Computed values

We ran r2SCAN meta-GGA on the 11 non-hydroxyl O atoms (those within 4 Å of the defect) at interstitial H (charge +1; as a hydroxyl; nearest metals Ga at 2.3 Å, Ga at 2.4 Å, Zn at 2.6 Å, Zn at 2.6 Å and Ga at 2.9 Å) in amorphous InGaZnO₄ (a-InGaZnO₄) (remark: not checked against measurements; a learned potential made the glass; without the cell's charged background, about 0.2 eV higher per unit of positive charge) and found that its average defect-induced change in the initial-state O 1s binding energy of the same atoms is 0.10 eV.